First-principles data

We ran LDA on HfZr3Si3Ge in Pm and found that its density of states within about 0.4 eV of the Fermi level is 0.316 states/eV per atom.
We ran r²SCAN on Ta₃Al₅ in Pmmm and found that its density of states within about 0.4 eV of the Fermi level is 0.443 states/eV per atom.
We ran PBEsol on a neutral vacant thorium site (Va_Th) in ThAu in Cmcm (biaxially strained by +1.5% in the (001) plane, cell of 24 atoms) and found that its density of states within about 0.4 eV of the Fermi level is 1.064 states/eV per atom.
We ran vdW-DF-C09 on Bi substituting for S in SnPtSSe3 in P3m1 (1 in 4) (remark: doubtful) and found that its density of states within about 0.4 eV of the Fermi level is 0.223 states/eV per atom.
When NbWTe₄ in P6̄m2 is calculated with r²SCAN+rVV10, the density of states within about 0.4 eV of the Fermi level is 0.439 states/eV per atom.
We ran PBEsol on a neutral Hf vacancy in HfTiN2 in Pmmn (32-atom cell) and found that its density of states within about 0.4 eV of the Fermi level is 0.363 states/eV per atom.
When a neutral vacant hafnium site (Va_Hf) in HfZr₄ in P6̄m2 (40-atom host supercell) is calculated with PBEsol, the density of states within about 0.4 eV of the Fermi level is 1.109 states/eV per atom.
When ZrTa₂Au in Ama2 is calculated with RPBE, the density of states within about 0.4 eV of the Fermi level is 0.792 states/eV per atom.